DFT results

formula  system  method  remark  result
MoOCl4 + H2 → MoH(OH)Cl4 (addition, gas phase)  -  transition-state theory with Eckart tunneling on r²SCAN-D4//ωB97X-D3(BJ)  not checked against measurements; may be far slower at low pressure  log10 rate constant (cm3 molecule-1 s-1, 100 °C, high-P limit) -39.9; log10 rate constant (cm3 molecule-1 s-1, 200 °C, high-P limit) -34.4; log10 rate constant (cm3 molecule-1 s-1, 300 °C, high-P limit) -30.6; log10 rate constant (cm3 molecule-1 s-1, 400 °C, high-P limit) -27.8
(2×2)-O_hcp/Ru(0001) at θ_O = 0.25  N atom (bonded to 2 C and Hf; one of 2 alike) of intact adsorbed Hf(NMe2)4, coverage 0.99 × 10¹⁴ cm⁻²  r²SCAN+rVV10  -  d_min(N–C) 1.45 Å; d_max(N–C) 1.46 Å; bond distance R(N–Hf) 2.06 Å; vertical offset Δz from the highest non-H atom of the pre-adsorption surface 2.5 Å
gaseous SnF4(thf)  name: tetrafluoro(tetrahydrofuran)tin  ωB97M-V//ωB97X-D3(BJ)  not checked against measurements  vertical ionization energy 11.49 eV; adiabatic IP (cation fragments into a weakly bound complex) 10.04 eV; vertical EA 0.20 eV; EA (adiabatic, anion made up of loosely associated fragments) 1.76 eV; negative-ion vertical detachment energy (ion made up of loosely held fragments) 4.32 eV
α-arsenic(III) selenide  Ru at an interstitial site (Ru_i), best-case growth conditions for incorporation, μ_Ru = -1.39 eV with the elemental standard state as zero  r²SCAN+rVV10 with HSE06 band edges  a lower state may be missing; an unsure finite-size correction; not checked against measurements  E_form at the VBM (q = +4) 1.51 eV
polar orthorhombic (Pca21) ZrO2 with Ge on 6.25% of the cation sites  zero external stress, random alloy modelled by one Zr30Ge2O64 SQS  r²SCAN+rVV10  not checked against measurements  one third of the trace of the optical dielectric tensor 4.99
beta-trisilicon tetranitride  O-on-N substitution (ON), N site at Wyckoff position 2c (3-fold axis), q = -1  r2SCAN  -  oxygen–silicon separation (2 closest Si atoms neighbouring O or its initial position) 1.63 Å; longitudinal force constant between O and each of the 2 nearest Si atoms neighboring it or its starting site 22.6 eV/Å²; d(O–Si) for the 3rd closest Si neighboring O or its starting site 3.43 Å; O–Si stretching force constant for the 3rd nearest Si among the neighbors of O and of its initial site -0.5 eV/Å²
the gas-phase reaction Ru(CH3)Cp(CO)2 → Ru(CH3)(CO)2 + Cp  -  r²SCAN+rVV10//PBE0-D3(BJ)  not checked against measurements  ΔH_r(T = 298 K) 409.4 kJ/mol
α-cristobalite SiO2(101) with 4.9 single silanols per nm²  band of the Si-O stretch of OH bonded to Si (mixed with the motion of the slab's own bonds; one mode per cell) at the reacting site after the step O-HfCl3* + NH3 → O-HfCl2(NH2)* + HCl (earlier: HfCl4 binds at O-H and loses Cl as HCl), 1.6 nm² cell  rev-vdW-DF2  such values missed their lab check in r2SCAN+rVV10; the product may have lower forms  ν̃_harm 938 cm-1